Task: estimate the r2SCAN with HSE06's shift result for amorphous tin-germanium-antimony-sulfur (6 at.% Sn, 50 at.% Ge, 13 at.% Sb and 31 at.% S) (remark: a learned potential made the glass; this method failed a lab check: Tauc gap, between like materials).
Answer: theoretical optical band gap (Tauc) 0.418 eV

Q: What does r2SCAN with HSE06's shift give for amorphous La90Hf10 oxide (remark: a learned potential made the glass)?
A: The theoretical optical band gap (Tauc) is 4.96 eV and the refractive index at 633 nm is 2.091.

Task: estimate the r2SCAN with HSE06's shift result for amorphous germanium-tellurium-selenium-sulfur (32 at.% Ge, 18 at.% Te, 12 at.% Se and 38 at.% S) (remark: a learned potential made the glass; this method failed a lab check: Tauc gap, between like materials).
Answer: theoretical optical band gap (Tauc) 1.30 eV

Task: estimate the r2SCAN with HSE06's shift result for amorphous La-Bi-Hf-O (cation ratio La:Bi:Hf = 50:39:11) (remark: a learned potential made the glass).
Answer: theoretical optical band gap (Tauc) 3.58 eV and refractive index at 633 nm 2.191

Task: estimate the r2SCAN with HSE06's shift result for amorphous Pb-Nb-Bi-O (cation ratio Pb:Nb:Bi = 50:30:20) (remark: a learned potential made the glass).
Answer: theoretical optical band gap (Tauc) 3.51 eV and refractive index at 633 nm 2.267

Task: estimate the r2SCAN with HSE06's shift result for amorphous SiSe (remark: a learned potential made the glass; this method failed a lab check: Tauc gap, between like materials).
Answer: theoretical optical band gap (Tauc) 1.87 eV

Task: estimate the r2SCAN with HSE06's shift result for amorphous Si50K30B14Na6 oxide (remark: a learned potential made the glass).
Answer: theoretical optical band gap (Tauc) 5.92 eV and refractive index at 633 nm 1.469

Q: What does r2SCAN with HSE06's shift give for amorphous Al-doped SiO<sub>2</sub> (20 cation % Al) (remark: a learned potential made the glass)?
A: The theoretical optical band gap (Tauc) is 7.05 eV and the refractive index at 633 nm is 1.480.